When TiSi₄C₅ (I4̄) is calculated with PET-MAD-S 1.6 (machine-learned potential) (remark: without LO-TO splitting), the top zone-centre optical mode is 840 cm⁻¹. We ran CHGNet 0.3.0 (machine-learned potential) on Co2HfSi2 (I4/mmm) (+1.5% biaxial strain in the (100) plane, other dimensions held) and found that its lowest zone-centre optic mode frequency (negative when imaginary) is 44.66 cm⁻¹. We ran SevenNet-0 (machine-learned potential) on ReK₂RbO₄ (I4̄) (at p = 15 GPa) and found that its volume per atom is 15.5 Å^3/atom. When TiHfSi (P4/nmm) (under uniaxial strain of +1.6% in the [110] direction) is calculated with HISS, the lowest zone-centre optic mode frequency (negative when imaginary) is 109.2 cm⁻¹. When Cd2HgZnSe2S2 (Pmm2) is calculated with r²SCAN, the volume per atom is 25.6 Å^3/atom. When PtSi₄C₄Sn (P3m1) is calculated with BLYP, the density of states within about 0.2 eV of the Fermi energy is 0.144 states/eV per atom. We ran DFT-LDA on YLi₂SbTe₂Se₂ (P2/m) and found that its E_form is -0.99 eV/atom. We ran TPSS on GeSi₂C₂Sn (P3m1) (remark: doubtful: it includes the strain energy of another functional's geometry) and found that its E_form is 0.44 eV/atom.